Crystal & Space group & Case & Functional & Result \\
\hline
Ga2 Se1 Te2 & Cc, monoclinic & - & DFT (PBEsol) & hole effective mass (harmonic mean over directions) 0.327 m_e; Hill shear modulus 17.97 GPa; E$_{Hill}$ 44.04 GPa; ν$_{VRH}$ 0.225; speed of sound (longitudinal, polycrystalline) 3.055 km s⁻¹ \\
Na2PbCl6 & P-3m1 & - & HISS+SOC & softest optical mode frequency at q = 0 (negative if unstable) -66.08 cm⁻¹ \\
Ag2 Br3 I1 Na2 & P4/mmm, tetragonal & - & DFT-LDA & atomic volume 24.1 Å³/atom \\
Hf-Au compound HfAu$_{2}$ & I4/mmm, tetragonal & - & RPA@r2SCAN & heat of formation -0.53 eV atom⁻¹ \\
Au-Cu-Ag-In compound Au$_{2}$Cu$_{3}$AgIn$_{2}$ & C222, orthorhombic & - & SevenNet-l3i5 (machine-learned potential) & compression modulus 107 GPa \\
SrAg$_{6}$F$_{8}$ (strontium silver fluoride) & R-3, rhombohedral & +1.5% strain applied along the [1-100] axis & DFT (PBEsol) & unit-cell parameter c 9.363 Å; density ρ 6.422 g/cm^3; nearest-neighbor distance averaged over all atoms 2.249 Å; shortest F nearest-neighbour distance 2.226 Å; longest F bond length in the first coordination shell 2.824 Å; average transverse strain -0.678 % \\
HfCuGa5 & P4/mmm & - & vdW-DF3-opt1 & atomic volume 16.5 Å³/atom \\
Al4 C1 N2 O1 & I-42m, tetragonal & - & r2SCAN meta-GGA & atomic volume 10.8 Å³/atom \\
GaAl$_{3}$N$_{4}$ (gallium aluminum nitride) & P-4m2, tetragonal & (001) plane strained biaxially by -3.6% & r2SCAN meta-GGA & atomic volume 10.3 Å³/atom \\
Mo$_{3}$PdSe$_{8}$ (molybdenum palladium selenide) & R-3, rhombohedral & - & r2SCAN meta-GGA & atomic volume 20.2 Å³/atom \\
Bi1 Mg2 Sb1 Sr1 & P3m1, trigonal & using the BaMg$_{2}$SbBi cell parameters & r2SCAN meta-GGA & nearest-neighbor distance averaged over all atoms 3.062 Å; Sr-site bond length averaged over the 6 nearest neighbours 3.523 Å \\
HfNb$_{2}$TaC$_{4}$ (hafnium niobium tantalum carbide) & Pmmm, orthorhombic & - & PET-MAD-S 1.6 (machine-learned potential) & softest optical mode frequency at q = 0 (negative if unstable) 95.14 cm⁻¹ \\
Sc$_{2}$InAlN$_{4}$ (scandium indium aluminum nitride) & P2/m, monoclinic & uniaxial strain ∥ [100]: +3.6%, transverse dimensions constant & DFT (PBEsol) & strain energy E$_{s}$ 16.00 meV/atom; uniaxial stress σ (positive in tension) 12.78 GPa \\
TaTi$_{4}$VC$_{3}$ (tantalum titanium vanadium carbide) & P3m1, trigonal & - & PET-OMat-S (machine-learned potential) & compression modulus 159 GPa \\
CaMg$_{2}$H$_{6}$ (calcium magnesium hydride) & P4/mmm, tetragonal & - & vdW-DF-C09 & atomic volume 11.8 Å³/atom \\
Ge4 Si1 Sn3 & Pmm2, orthorhombic & under an applied pressure of 6 GPa & r2SCAN meta-GGA & longest Si bond length in the first coordination shell 2.527 Å; volumetric change -8.036 % \\